formula & symmetry & functional & cell volume per atom [Å³/atom] \\
\hline
Ta2MoGeSi5 & Cm & GGA-PBE & 14.6 \\